Simulation summary

| Formula | System | Method | Remark | Result |
|---|---|---|---|---|
| an extra O atom in amorphous Ti42Si8N50 | in one cell, at the most stable site, with nearby atoms Si 1.67, Ti 2.08, Ti 2.23 Å away | r²SCAN | a most stable site has a host atom moved to another place, and a lower one may have been missed; a learned potential made the glass | O vibrational frequency (frozen host, lowest of three modes) 261 cm^-1; second-highest of the three vibrational frequencies of O in the frozen host 394 cm^-1; oxygen vibrational wavenumber in the fixed host (highest of three modes) 676 cm^-1 |
| O at a subsurface interstitial site of the C54-phase TiSi2(131) surface terminated by both Si and Ti | axes a < b < c, 1.4 O atoms/nm², most stable site 2.15–4.3 Å below the surface | rev-vdW-DF2 | - | O vibrational frequency (lowest of three modes, frozen lattice) 351 cm^-1; O vibrational frequency (second highest of three modes, frozen lattice) 442 cm^-1; ν_max(O) (highest of 3 modes, fixed host) 571 cm^-1 |
| an extra O atom in amorphous Ti42C17N41 | in one cell, at the most stable site, with nearby atoms Ti 1.98, Ti 2.10, Ti 2.13, Ti 2.14 Å away | r²SCAN | a most stable site has a host atom moved to another place, and a lower one may have been missed; a learned potential made the glass | O vibrational frequency (frozen host, lowest of three modes) 372 cm^-1; second-highest of the three vibrational frequencies of O in the frozen host 394 cm^-1; oxygen vibrational wavenumber in the fixed host (highest of three modes) 475 cm^-1 |
| atomic oxygen on Ru(10-11) | weakest-bound of 10 O_ads per cell (15.1 nm⁻²), lowest-energy site, the rest coadsorbed | rev-vdW-DF2 | - | O vibrational frequency (lowest of three modes, frozen lattice) 279 cm^-1; O vibrational frequency (second highest of three modes, frozen lattice) 467 cm^-1; ν_max(O) (highest of 3 modes, fixed host) 575 cm^-1 |
| transition state for diffusion of O into the Al-terminated γ-TiAl(110) surface | indices of the four-atom cell, the most weakly bound atom of an adsorbed layer of 10.2 O atoms/nm² (7 per cell), with the others left on the surface, between its most stable site on the surface and that up to 2.15 Å deep | rev-vdW-DF2 | the saddle leads to a state with another adatom moved | lower of the two O vibrational frequencies perpendicular to the path (host atoms fixed) 282 cm^-1; O vibrational frequency (higher of two transverse modes, frozen lattice) 505 cm^-1 |